Crystal  Symmetry  Case  Method  Remark  Result
CdPSbSn  Cc  -  G0W0@r²SCAN (with r²SCAN's spin-orbit coupling added)  -  smallest direct bandgap in single-shot GW (G₀W₀) with spin–orbit effects 0.44 eV; calculated G0W0+SOC direct–fundamental gap difference 0.00 eV
GaNaP  C2/m  -  a fit to the RPA's screening (on r²SCAN's bands)  -  inverse screening length 1.14 Å⁻¹
CdPSb  C2  -  r²SCAN+rVV10  -  magnetic moment 0.00 Bohr magnetons per atom
zinc-blende GeSi  -  palladium substitutional on silicon  r²SCAN, against HSE06's band edges  -  EA − EV 0.86 eV; deepest defect level measured from the nearest band edge 0.24 eV
(0001) AlC3Ta4 surface  P63/mmc  slab: large  the study of adsorption in BEEF-vdW (on RPBE's structures)  -  BEEF-vdW ensemble uncertainty in the O adsorption energy 0.44 eV
Hf4Al3  P6/mmm  (10-12) surface  r²SCAN  -  surface energy per unit area 2.04 J/m2
MgHg2S3  Imm2  Cl on S's site  a hydrogen-like model (on r²SCAN+rVV10's band mass)  a hydrogen-like estimate  donor transition level below the conduction band minimum 0.01 eV; deepest defect level measured from the nearest band edge 0.01 eV
Tb2Ni2Zn  Immm  (001) surface, no spin  r²SCAN  -  surface energy per unit area 1.26 J/m2
LaGd15Bi16O48  R3  -  r²SCAN  -  mass density 8.60 g/cm^3; decomposition energy (negative if stable) 83 meV atom⁻¹; atomisation energy per atom 5.42 eV per atom
(103) AgHf4Pd surface  P4/mmm  -  PBEsol  -  work function φ 4.06 eV
CsCu2Se4V  Ama2  -  r²SCAN  -  mass density 4.83 g/cm^3; decomposition energy (negative if stable) -24 meV atom⁻¹; atomisation energy per atom 3.77 eV per atom
(001) Ba2O3Ru surface  Immm  slab: large  learned potential, on a structure that it relaxed and DFT didn't  -  E_ads(H) from an ML potential on its own relaxed geometry without DFT relaxation -0.04 eV; CH3 adsorption energy E_ads by machine-learned force field (MLFF-optimised geometry, not re-optimised with DFT) 1.22 eV; H adsorption energy minus CH3 adsorption energy from a machine-learned potential (geometry optimised with that potential, not DFT) -1.26 eV
GeO8Sn3  Immm  antimony substitutional on tin  the study of a defect (r²SCAN, against HSE06's band edges)  -  energy of formation of the defect with the Fermi energy at the gap centre, in the growth limit that favours it -1.43 eV; mid-gap defect formation energy minimised over sites and allowed chemical potentials -1.43 eV
Al2CaO4  P21/m  -  G0W0@r²SCAN, before the exciton  -  calculated G₀W₀ quasiparticle gap (excitonic effects neglected) 8.23 eV
O8Si2V3  P21/c  -  HSE06  -  calculated smallest direct band-gap energy Eg,dir 0.70 eV
Mn5Co3  P4/mmm  -  r²SCAN  -  highest magnetic moment on any atom 3.47 Bohr magnetons; spontaneous magnetization 1.60 T; Fermi-level spin polarization magnitude 64 %
Zn15V16SbO48  P1  -  r²SCAN+U  -  magnetic moment 0.24 Bohr magnetons per atom
MgBeSi2As4  I-4  (100) surface  r²SCAN  on (100), next to Mg  H2 dissociation barrier relative to the adsorbed molecule at the r2SCAN level 0.66 eV; ΔE‡_diss from H2(g) (r²SCAN) 0.54 eV; transition-state energy ETS for dissociative adsorption of H2 (r²SCAN) 0.54 eV
WZ InP  -  selenium interstitial defect  the study of a defect (r²SCAN+rVV10, against HSE06's band edges)  -  energy of formation of the defect with the Fermi energy at the gap centre, in the growth limit that favours it 2.46 eV; ΔEf of the interstitial (EF at mid-gap, μ of the pure element) 1.81 eV
2H-NbS2  P63/mmc  -  rev-vdW-DF2  -  cell volume per atom 19.5 A^3/atom
Ag2BeSiTe4  I-4  -  HSE06  -  magnetic moment 0.00 Bohr magnetons per atom
(10-12) CuDy3Se7Sn surface  P63  -  r²SCAN+rVV10  -  surface energy per unit area 0.73 J/m2
Co5Fe11  P4/mmm  -  r²SCAN  -  cell volume per atom 11.4 A^3/atom
(11-22) Hf5Sb3 surface  P63/mcm  -  r²SCAN  -  work function φ 3.73 eV
(110) Ba17Cr12MnS36 surface  P1  -  r²SCAN  -  surface energy per unit area 0.59 J/m2
CaFeF5  P21/c  neutral Fe vacancy, Fe-rich  r²SCAN+U  -  defect formation enthalpy ΔHf 12.28 eV
In4O9Sc2  P-3c1  -  r²SCAN  -  electron effective mass in the lightest direction 0.32 m_0; largest principal value of the conduction-band effective mass tensor 0.36 m_0; splitting between the lowest and next conduction bands at the conduction band minimum 1.14 eV; closest approach in energy of the next band to the lowest conduction band in the vicinity of the CBM 0.82 eV; magnitude of the exchange splitting of the conduction band edge 0.00 eV; lowest hole effective mass in any crystal direction 1.97 m_0
ScTe4  P4/mcc  -  r²SCAN+rVV10  with most of the surface rearranged  particle elongation (Gibbs–Wulff construction) 1.36; particle flatness (Wulff model) 1; average surface energy γ_avg of the Wulff particle 0.34 J/m2; energy of formation for a particle 5 nanometres in size -0.568 eV per atom; particle sphericity from the Wulff construction 0.93; {001} Wulff area fraction 0.0 %
NbPRh  Pnma  beryllium interstitial defect  r²SCAN  -  Be binding energy (one added atom) -2.44 eV; volume change on inserting one Be atom 10.6 Å^3; change in the cell's net magnetic moment due to a single beryllium interstitial 0.00 Bohr magnetons
FeIr3  I4/mmm  -  r²SCAN  -  bulk modulus B 313 GPa
natisite-type Li2O5SiTi  -  -  r²SCAN+rVV10  -  mass density 3.14 g/cm^3; decomposition energy (negative if stable) -15 meV atom⁻¹; atomisation energy per atom 6.01 eV per atom
Mg2MnO6W  P21/c  -  r²SCAN  -  magnetic moment 0.00 Bohr magnetons per atom